spinel copper cobaltite by GGA-PBE (remark: doubtful) => DOS near E<sub>F</sub> (about ±0.4 eV) 0.620 states/eV per atom, spin polarization around the Fermi energy -44.37 %
germanium diselenide (GeSe<sub>2</sub>), two-dimensional (2D) nanosheet by HSE06 hybrid DFT => valence band maximum below the vacuum level 6.14 eV
orthorhombic barium tin oxide (BaSnO<sub>3</sub>) (space group Cmmm), constrained to the PbSnO<sub>3</sub> lattice by GW (G0W0 from PBE) => calculated minimum vertical band gap 2.175 eV [experiment: unstrained BaSnO3 (Pm-3m): smallest direct gap 3.5 eV (single crystal, onset of direct absorption, approximate, ellipsometry)]
orthorhombic Nb<sub>4</sub>TaN<sub>5</sub> (space group Amm2), ε<sub>biax</sub> = +2.4% in the (010) plane by WC => calculated energy band gap 0.00 eV
monoclinic Sn<sub>4</sub>Ni<sub>3</sub>Au (space group P2/m) by PW91 => V/N 19.1 A^3/atom
rock-salt chromium mononitride (space group Fm-3m) by SCAN (remark: not the ground state) => magnetic moment per atom 1.47 μ_B/atom
In6PAs5 (space group P3m1) by r2SCAN+D3(BJ)-ATM (remark: doubtful: the gap is so narrow that the bands may be inverted) => m<sub>h</sub>* (harmonic average over directions) 0.056 mₑ
monoclinic Mo<sub>2</sub>NbSe<sub>4</sub> (space group C2/m) by SevenNet-l3i5 (machine-learned potential) => V/N 20.0 A^3/atom